First-principles data

* titanium disilicide (TiSi2) [Fddd], randomly distributed Sb_Si substitutional defects, 2.9 per 100 lattice sites, or 4% of the Si sites: GGA-PBEsol root-mean-square displacement of the atoms from their lattice sites 0.06 Å, largest principal strain against the perfect crystal at equal volume (in any cell, uncertain by up to 2 points) 0.2 %
* aluminum (Al) [Fm-3m], randomly distributed Hf_Al substitutional defects, 12.0 per 100 lattice sites: GGA-PBEsol root-mean-square displacement of the atoms from their lattice sites 0.10 Å, largest principal strain against the perfect crystal at equal volume (in any cell, uncertain by up to 2 points) 0.8 %
* ruthenium aluminide (RuAl) [Pm-3m], randomly distributed Ag_Ru substitutional defects, 2.8 per 100 lattice sites, or 6% of the Ru sites: GGA-PBEsol root-mean-square displacement of the atoms from their lattice sites 0.06 Å, largest principal strain against the perfect crystal at equal volume (in any cell, uncertain by up to 2 points) 0.2 %